one Ru atom on freestanding single-layer h-BN with an isolated B monovacancy, at the first-order saddle point of the penetration path
functional: r²SCAN+rVV10
distance of the atom from the monolayer mid-plane: 0.05 Å
net Bader charge of Ru: 1.00 e
μ_Ru (Hirshfeld): 0.78 μ_B
net spin moment: 1 μ_B
shortest ruthenium–nitrogen distance: 1.82 Å
structural deformation energy of the sheet: 0.88 eV

the gas-phase ion-pair formation e⁻ + Ru(CO)2(PH3) → Ru(CO)2⁻ + PH3⁺ + e⁻
functional: PBE0-D3(BJ)//ωB97X-D3(BJ)
remark: not checked against measurements
thermochemical threshold at 0 K: 9.81 eV

amorphous mixed oxide of indium, gallium and zinc in the atomic proportions 5:1:3, Zn atom (bonded to 4 O; 2.33 Å from the defect) at interstitial H (charge -1; as H on metal; nearest metals In at 1.8 Å, In at 2.1 Å, Zn at 2.3 Å, In at 3.2 Å and In at 3.3 Å)
functional: HSE06 on r²SCAN geometries
remark: such values missed their lab check; a learned potential made the glass; usually not the lowest form at this charge; includes a lasting rearrangement of the glass
C_Q(⁶⁷Zn): -25.0 MHz

cubic Ir in Fm-3m, freestanding 0.67 nm (111) film, 3 atomic layers thick, top surface covered by an ordered hydrogen overlayer at 7.8 atoms nm⁻², T = 300 K, current ∥ [1-21]
functional: PBEsol + non-self-consistent spin-orbit coupling on rescaled r²SCAN geometries
remark: not checked against measurements
Sharvin conductance per unit width: 13.0 G₀/nm
ballistic electrical conductance divided by cross-section area: 1.52 ×10¹⁵ S/m²
ballistic conductance per unit area relative to bulk: 0.793
conductivity ratio σ/σ_bulk assuming equal, constant relaxation times: 0.565
ballistic conductance normalized to the clean-film value in the same crystallographic direction: 0.769